DFT results

With the bands' velocities (r2SCAN, with PBEsol's spin-orbit correction), we obtain for Ba1 Pt3 Zn2 [Cmcm] a bare plasma frequency from the r2SCAN functional, after any correction for spin-orbit effects of 2.50 eV. With r2SCAN, we obtain for Cl3 Cs2 F1 Ge1 [Pnma] a bulk modulus B of 14 GPa. With PBEsol, we obtain for B12 Li1 Mg3 Ti2 [P6mm] (compare: mixture) a PBEsol band gap of 0.00 eV. Calculations on Ba3Gd2W2O12 [Pn-3m] with HSE06 yield a formation energy per atom of -2.88 eV per atom. Calculations on Cu1 Ge1 Os5 V3 [R3m] with r2SCAN yield a formation energy per atom of -0.17 eV per atom. Calculations on Pt1 W1 (001) [Pmma] with r2SCAN yield a work function of 5.19 eV. With r2SCAN, we obtain for CoNi8 [I4/mmm] a site magnetic moment (max.) of 2.07 μ_B, a magnetisation μ0M of 0.96 T, a Fermi-level spin polarization magnitude of 68 % and an energy gain of the FM state over the most stable alternative spin configuration of 70 meV per magnetic atom. With r2SCAN, we obtain for skutterudite rhodium triantimonide an elastic shear modulus of 60 GPa and a Young's modulus of 149 GPa.